Ag in Fm-3m, #225, vacancy-assisted iridium migration, substitutional on the Ag site, paired with V_Ag | r2SCAN (remark: this method missed its lab check on differences between solutes) | activation energy of diffusion with equilibrium vacancies 2.29 eV | activation energy of diffusion at a fixed vacancy concentration 1.45 eV
amorphous In-Ga oxide (In:Ga = 1:5), O atom (neighbours Ga at 1.80 Å (which has 4 O), Ga at 1.90 Å (5 O), Ga at 2.10 Å (5 O)), defect-free, quenched sample 4, 1 eV broadening, energy scale calibrated to ZnO's measured peak | r2SCAN with a full core hole (remark: not checked against measurements; a learned potential made the glass) | peak cross-section of the O K-edge absorption (1st of 2 peaks) 0.96 Mb | peak cross-section of the O K-edge absorption (2nd of 2 peaks) 1.12 Mb
VSi2 in P6222, #180, free-standing 1.13 nm thick (10-10) film, 17-layer slab, Si-terminated on both sides, outermost Si–Si interlayer spacing 0.64 Å before relaxation, transport along [1-210] at 300 K | RPBE on rescaled r2SCAN geometries (remark: not checked against measurements; functionals differ widely on its moments) | ballistic conductance per width (Fermi level shifted by -0.2 eV) 4.58 G₀/nm | ballistic conductance per width (Fermi level shifted by -0.1 eV) 4.27 G₀/nm | ballistic conductance per width (Fermi level shifted by +0.1 eV) 4.40 G₀/nm | ballistic conductance per width (Fermi level shifted by +0.2 eV) 4.72 G₀/nm
cubic CdTe, rhenium substituting for cadmium, net spin moment: 0 μB for charge +1, 1 μB for charge 0, metastable defect configuration for charge 0 | DD-r2SCAN (remark: a lower electronic state was found; such values missed their lab check) | emission width at 0 K (electron capture at charge +1) 0.12 eV | emission width at 0 K (hole capture at charge 0) 0.13 eV
ceria (CeO2) in Fm-3m, #225, iron at an interstitial site, each chemical potential set to the energy per atom of the pure element | HSE06 (remark: a lower state may be missing; a hybrid suits this metal reservoir poorly; not checked against measurements) | formation energy with Fermi level at valence band top (charge +1) -1.39 eV | formation energy with Fermi level at valence band top (charge 0) 1.64 eV
isolated-molecule (gas-phase) reaction Ta(N(CH3)2)5 + N2H4 → Ta(N(CH3)2)4(NH2NH) + HN(CH3)2 | PBE0-D3(BJ)//ωB97X-D3(BJ) (remark: the same calculation in ωB97M-V missed its lab check on transition metals' reaction enthalpies) | reaction enthalpy at 298 K -20.5 kJ/mol
orthorhombic SrBi2Ta2O9 in Cmc21, #36, boron at an interstitial site, each chemical potential set to the energy per atom of the pure element | rev-vdW-DF2 with HSE06 band edges (remark: a lower state may be missing; not checked against measurements) | formation energy with Fermi level in mid gap -3.92 eV | most stable charge with Fermi level in mid gap 3 e
monoclinic ZrO2 in P21/c, #14, manganese substituting for zirconium, charge +2, spin 1/2, about C1 symmetry, nucleus: Mn with 6 O at 1.84 to 2.00 Å, part of the defect and with the most spin | HSE06 (remark: transition-metal guests' couplings missed their lab check; the ground state is unsure; may be spin-contaminated; the orbital term is left out, and may be large) | isotropic ⁵⁵Mn hyperfine coupling a -336 MHz | axial ⁵⁵Mn hyperfine coupling b (A∥ = a + 2b) 16.7 MHz
an O vacancy with added 2 H near the interface of SiO2 on the polar faces of 4H-SiC, 2.6 Å into the amorphous SiO2 from interface 1, the Si face, (0001), of 4H-SiC against SiO2 | r2SCAN (remark: one site in one model; not checked against measurements) | binding energy (positive if bound) relative to 2 free H atoms (charge 0 before and after) 5.19 eV | binding energy (positive if bound) relative to 2 free H atoms (Fermi level at mid-gap of 4H-SiC) 5.19 eV | binding energy (positive if bound) relative to 2 free H atoms (Fermi level at the CBM of 4H-SiC) 5.19 eV
bare Ir(111), C atom (in C2H5; bonded to 2 H and C, and to Ir of the surface; one of 2 alike) of reacted GaEt3 (split into C2H5Ga (on Ir) and 2 × C2H5 (on Ir)), coverage 0.98 per nm² | RPBE ΔSCF on r2SCAN+rVV10 geometries (remark: not checked against measurements; other products may be lower) | core-level C 1s binding-energy shift (relative to C bonded to 2 H, C and Ga in gaseous GaEt3, after adding the adsorbate-free surface's work function) -1.04 eV
polar orthorhombic HfO2 in Pca21, #29, titanium substituting for hafnium paired with fluorine substituting for oxygen, charge +2, spin 1/2, on the O site with 3 Hf at a mean 2.10 Å, about C1 symmetry, nucleus: Hf with 7 O at 2.11 to 2.22 Å, 2.16 Å from the atom with the most spin | DD-PBE0 on HSE06 geometries (remark: hardly checked against measurements for such a metal; the electron may be partly the host's own; the isotropic part lacks core polarization) | isotropic ¹⁷⁷Hf hyperfine coupling a -14.7 MHz | axial ¹⁷⁷Hf hyperfine coupling b (A∥ = a + 2b) -0.52 MHz
Si diffusion into the Al/Ru-terminated RuAl(110) surface, 1.3 Si atoms/nm² coverage, out of the favoured surface site into the favoured site 2.15 to 4.3 Å below the surface | rev-vdW-DF2 + harmonic transition-state theory (remark: not checked against measurements; the saddle leads to a state with a displaced host atom) | log10 of the rate constant in s⁻¹ (200 °C) -40.9 | log10 of the rate constant in s⁻¹ (300 °C) -31.7 | log10 of the rate constant in s⁻¹ (400 °C) -25.1